DFT (PBEsol) gives rhombohedral Ca2Co3Pt (R-3m) a cell volume per atom of 15.7 Å³ per atom.
r2SCAN meta-GGA gives ZnIn4P4S (R3m) a cell volume per atom of 24.7 Å³ per atom.
HSEsol+SOC gives CaAg3Si2 (Cmmm) a cell volume per atom of 18.3 Å³ per atom.
DFT (PBEsol) predicts that Y2Ag5PtP2 (Fmm2) has a cell volume per atom of 18.6 Å³ per atom.
r2SCAN meta-GGA predicts that orthorhombic Y2RuSi (Amm2) has a cell volume per atom of 21.9 Å³ per atom.
MACE-MPA-0 (machine-learned potential) gives tetragonal ScTiPt4Al2 (P4/mmm) (remark: doubtful: it relaxed to a cell whose proportions differ from the given one's by over 8%) a cell volume per atom of 15.7 Å³ per atom.
PET-OMat-S (machine-learned potential) predicts that hexagonal LiCuS (P6_3/mmc) has a cell volume per atom of 14.8 Å³ per atom.
r²SCANh gives tetragonal MgAg2GeTe4 (I-42m) a cell volume per atom of 31.9 Å³ per atom.